DFT results

Calculations on Si3Ge5 (P-42m) (under -1% of biaxial strain in the (001) plane) with DFT (PBEsol) yield a calculated HOMO-LUMO energy gap ΔEHL of 0.183 eV.
With r2SCAN meta-GGA, we obtain for Ga on the Hg site (site 2 of 3) in HgS (mercury sulfide) (P63mc, hexagonal) (1/18 substitution) a calculated HOMO-LUMO energy gap ΔEHL of 0.000 eV.